Computed values

LAK predicts that a neutral iridium vacancy (V_Ir) (next to 10 Ir and 2 W) in cubic WIr₇ (Fm3̄m) (iridium-rich, 32 atoms/cell) (remark: doubtful: it includes the strain energy of another functional's geometry) has a formation energy of 1.94 eV.

DFT (PBEsol) gives a neutral indium vacancy (V_In) (site 3 of 6) in trigonal In₆N₄PAs (P3m1) (36-atom supercell, referenced to the pure elements) a formation energy of 0.21 eV.

GAM predicts that a neutral oxygen vacancy (V_O) (next to 2 Cd and 2 Zn) in orthorhombic CdZnO₂ (Cmmm) (32-atom supercell, referenced to the pure elements) (remark: doubtful: it includes the strain energy of another functional's geometry) has a formation energy of 2.15 eV.

r2SCAN meta-GGA predicts that a neutral germanium vacancy (V_Ge) (site 2 of 8) in triclinic Sn₇SiGe₈ (P1) (32-atom supercell, referenced to the pure elements) (remark: doubtful) has a formation energy of 1.11 eV.

DFT (PBEsol) predicts that a neutral Pt-on-Ru antisite in RuPt (R-3m) (32-atom cell, Pt-rich) has a formation energy of -0.14 eV.

HSE06 hybrid DFT gives a neutral copper-on-tin antisite (Cu_Sn) (site 1 of 3) in tetragonal Ca₂AgCu₃Sn₄ (P4̄m2) (30-atom supercell, referenced to the pure elements) (remark: doubtful: it includes the strain energy of another functional's geometry) a formation energy of 0.47 eV.

DFT (PBEsol) predicts that a neutral lithium vacancy (V_Li) (8-fold site) in cubic Li₉NS₃ (Pm3̄m) (52-atom supercell, referenced to the pure elements) has a formation energy of 1.85 eV.

DFT-LDA gives a neutral selenium-on-tin antisite (Se_Sn) in hexagonal Sc₄SnC₂Se (P6̄m2) (32-atom supercell, referenced to the pure elements) (remark: doubtful: it includes the strain energy of another functional's geometry) a formation energy of -0.74 eV.

HSE06 hybrid DFT predicts that a neutral potassium-on-francium antisite (K_Fr) in cubic Fr₂KYBr₆ (Fm3̄m) (40-atom supercell, referenced to the pure elements) (remark: doubtful: it includes the strain energy of another functional's geometry) has a formation energy of 0.44 eV.

HSE06 hybrid DFT predicts that a neutral magnesium-on-yttrium antisite (Mg_Y) in hexagonal Mg₃Y₃AgCuZn (P6̄) (27-atom supercell, referenced to the pure elements) (remark: doubtful: it includes the strain energy of another functional's geometry) has a formation energy of 0.67 eV.

DFT (PBEsol) gives a neutral calcium-on-strontium antisite (Ca_Sr) in cubic SrCaPt (F4̄3m) (48-atom supercell, referenced to the pure elements) a formation energy of -0.19 eV.

PET-OMat-S+D3(BJ) (machine-learned potential) predicts that a neutral arsenic vacancy (V_As) in tetragonal Al₄AsSb₃ (I4̄2m) (32-atom supercell, referenced to the pure elements) has a formation energy of 3.58 eV.

N12 predicts that a neutral sulfur-on-mercury antisite (S_Hg) (site 2 of 2) in tetragonal Hg₂SiS₄ (I4̄) (35-atom supercell, referenced to the pure elements) (remark: doubtful: it includes the strain energy of another functional's geometry) has a formation energy of 1.85 eV.

SCAN+rVV10 predicts that a neutral antimony vacancy (V_Sb) (site 2 of 3) in monoclinic Ga₇P₄Sb₃ (Cm) (42-atom supercell, referenced to the pure elements) (remark: doubtful: it includes the strain energy of another functional's geometry) has a formation energy of 2.33 eV.

DFT (PBEsol) predicts that a neutral ruthenium vacancy (V_Ru) (9-fold site) in tetragonal Y₃NbRu₄ (P4/mmm) (32-atom supercell, referenced to the pure elements) has a formation energy of 1.70 eV.

HSE06 hybrid DFT gives a neutral Au-on-As antisite in Cs3K2AuAs2 (R-3m) (32-atom cell, from the pure elements) a formation energy of 2.06 eV.